DFT results

Compound  Symmetry  System  Theory  Remark  Result
HfTaSi  P-62m  -  PET-OMat-S (machine-learned potential)  -  G_Hill 81.50 GPa; aggregate Young's modulus Y (VRH) 210.8 GPa; elastic constant C11 280.5 GPa; elastic constant C12 124.7 GPa; elastic constant C13 126.3 GPa; elastic constant C33 223.5 GPa
K₂MnBr₄  I4/mmm  in the Rb₂MnBr₄ lattice  DFT-PBEsol  -  G_Hill 7.57 GPa; aggregate Young's modulus Y (VRH) 19.26 GPa; elastic constant C11 31.58 GPa; elastic constant C12 6.34 GPa; elastic constant C13 7.65 GPa; elastic constant C33 21.82 GPa
LaPt₄CuGa₂  C2/m  -  SevenNet-l3i5 (machine-learned potential)  -  G_Hill 16.51 GPa; aggregate Young's modulus Y (VRH) 47.61 GPa; Poisson's ratio (Voigt–Reuss–Hill average) 0.442; polycrystalline longitudinal elastic wave velocity vl 3.452 km s⁻¹; isotropic aggregate VS 1.116 km s⁻¹; θD from elastic constants 145.5 K
Mo₂CrRuN₄  P-3m1  -  MACE-MPA-0 (machine-learned potential)  doubtful: the cell is unstable against strain in DFT  G_Hill 143.5 GPa; aggregate Young's modulus Y (VRH) 376.6 GPa; elastic constant C11 513.8 GPa; elastic constant C12 232.2 GPa; elastic constant C13 216.3 GPa; elastic constant C33 663.0 GPa
AgMnTiS4  Imma  -  MACE-MPA-0 (machine-learned potential)  -  G_Hill 20.31 GPa; aggregate Young's modulus Y (VRH) 55.46 GPa; Poisson's ratio (Voigt–Reuss–Hill average) 0.365; polycrystalline longitudinal elastic wave velocity vl 4.853 km s⁻¹; isotropic aggregate VS 2.237 km s⁻¹; θD from elastic constants 277.3 K
Sc₂Rh₄ZnAl  P4/mmm  -  MACE-MPA-0 (machine-learned potential)  -  G_Hill 74.48 GPa; aggregate Young's modulus Y (VRH) 194.1 GPa; elastic constant C11 271.1 GPa; elastic constant C12 96.85 GPa; elastic constant C13 126.2 GPa; elastic constant C33 239.5 GPa
InAlPSb  P-4m2  on the lattice of InGaPSb  DFT-PBEsol  -  G_Hill 29.38 GPa; aggregate Young's modulus Y (VRH) 75.95 GPa; elastic constant C11 108.9 GPa; elastic constant C12 28.09 GPa; elastic constant C13 47.13 GPa
ordered CaSi₀.₂₅Ge₀.₇₅  Cm  -  SevenNet-l3i5 (machine-learned potential)  -  G_Hill 25.35 GPa; aggregate Young's modulus Y (VRH) 63.66 GPa; Poisson's ratio (Voigt–Reuss–Hill average) 0.256; polycrystalline longitudinal elastic wave velocity vl 4.761 km s⁻¹; isotropic aggregate VS 2.727 km s⁻¹; θD from elastic constants 309.5 K